First-principles data

| Formula | Space group | Case | Method | Remark | Result |
|---|---|---|---|---|---|
| Ti2GeO6 | C2/c | (001) surface, 10.1 Å film | HSE06 | - | calculated smallest direct gap 4.583 eV |
| (001) RuInO₄ surface | P2/c | thickness t = 10.4 Å | PBEsol+DMFT | not the ground state | largest lasting magnetic moment of any d shell in the paramagnetic regime 2.328 μ_B; largest instantaneous d-shell moment m_inst 2.651 μ_B |